Computed values

3R-GaSe, Ga_Se (q = 0) (site 1 of 2), 28-atom supercell at +2% equibiaxial strain parallel to (0001), Se-rich growth conditions by r2SCAN+rVV10 (remark: doubtful: it includes the strain energy of another functional's geometry) => formation energy 4.39 eV
ordered HgS₀.₅Se₀.₅ (P3m1), Sᵢ (q = 0), 36 atoms per supercell, pure elements as reference by PET-MAD-S 1.6 (machine-learned potential) => formation energy 0.88 eV
Pb3Sn2S3Se2 (Cm), neutral Sn-on-Se antisite (site 1 of 2), 30-atom cell, from the pure elements by GGA-PBEsol => formation energy 2.28 eV
Hf₂ZrNbN₄ (Cmmm), Cᵢ (q = 0), 32 atoms per supercell, pure elements as reference by rev-vdW-DF2 (remark: doubtful: it includes the strain energy of another functional's geometry) => formation energy 6.37 eV